Calculated properties

[r2SCAN+D3(BJ)] In3SSe2 (space group Cm, #8), atomically thin sheet, 1 layer (remark: doubtful): ionization potential (IP) = 6.30 eV
[DFT (LDA)] alpha-PbO2-type SnO2 (space group Pbcn), (001) surface, 7.9 Å film: ionization potential (IP) = 7.46 eV; vs lab value: SnO2 (P42/mnm): ionisation energy 7.9 eV
[HSE06@PBE] MgSn2Br6 (space group P-31m), (10-10) surface, 18.2 Å film: ionization potential (IP) = 6.19 eV
[DFT (LDA)] CdI2-type platinum(IV) selenide, atomically thin sheet, 1 layer: ionization potential (IP) = 5.89 eV
[HSE06@PBE] InAlPAs (space group R3m), (11-20) surface, 6.1 Å film: ionization potential (IP) = 5.70 eV
[DFT (r2SCAN)] strontium dihydride, (111) thin film, about 10 Å thick, with Cl for the outermost H: ionization potential (IP) = 6.74 eV
[DFT (LDA)] alpha-lead monoxide (space group P4/nmm, #129), atomically thin sheet, 3 layers: ionization potential (IP) = 4.51 eV
[DFT (PBE)] CdZnS2 (space group R3m), (11-20) surface, 8.0 Å film: ionization potential (IP) = 6.06 eV
[DFT (PBE)] CdTe3Zn2 (space group I-4m2, #119), (100)-oriented surface, 6.6 Å film: ionization potential (IP) = 5.11 eV
[DFT (LDA)] gallium(II) selenide, atomically thin sheet: ionization potential (IP) = 6.05 eV
[HSE06@PBE] wurtzite BP (space group P63mc), (11-20) surface, 8.0 Å film: ionization potential (IP) = 6.13 eV
[DFT (PBE)] bismuth orthovanadate (space group P4/nbm, #125), (100)-oriented surface, 11.2 Å film: ionization potential (IP) = 7.16 eV